Simulation summary

compound  case  theory  remark  result
c-Si  V(Si)–S(Si) complex, charge +1, spin 1/2, about Cs symmetry, nucleus: Si with 3 Si at 2.36 to 2.48 Å, 3.66 Å from the atom with the most spin, mean of 2 alike  r2SCAN on HSE06 geometries  the isotropic part lacks core polarization  isotropic part of the ²⁹Si hyperfine tensor -45.3 MHz; ²⁹Si anisotropic HFCC A_aniso (A∥ = A_iso + 2A_aniso) -2.41 MHz
wurtzite polymorph of Al₀.₇₅Sc₀.₂₅N with As substituting for 2.08 of every 100 anions  relaxed lattice parameters and positions (zero stress), one Al₃₆Sc₁₂N₄₇As SQS, no configurational averaging  HSE06 hybrid DFT  the same calculation in r2SCAN+rVV10 missed its lab check  optical dielectric constant normal to the c-axis 4.71; ion-clamped dielectric constant parallel to c 4.96